Simulation summary

amorphous-phase InGaZnO4, O atom (neighbours Zn at 1.98 Å (which has 4 O), In at 2.08 Å (5 O), In at 2.13 Å (4 O), Ga at 2.32 Å (4 O); 2.23 Å from the defect) at an O vacancy (charge 0; the missing O was bonded to 1 In, 2 Ga and 1 Zn; nearest metals Ga at 1.5 Å, Ga at 1.7 Å, Zn at 2.2 Å, In at 2.4 Å and Ga at 3.5 Å), spectrum broadened by 1 eV, photon energies calibrated using the experimental ZnO peak by r2SCAN with half a core hole (remark: not checked against measurements; a learned potential made the glass) → cross section at the 1st of 4 maxima in the O K-edge NEXAFS spectrum 1.16 Mb, σ_abs at O K-edge peak 2 of 4 0.76 Mb, σ_peak (O K-edge XAS, peak 3 of 4) 0.88 Mb, O K-edge XAS peak cross-section (peak 4 of 4) 0.72 Mb
perovskite compound BaTiO3, (001) film at +2% biaxial strain, space group Amm2 by PBEsol (remark: not checked against measurements) → softest optical mode frequency at Γ (20 atoms per cell, LO-TO splitting not included) 98 cm^-1, frequency of the highest zone-center optical mode (20 atoms per cell, no LO/TO splitting) 767 cm^-1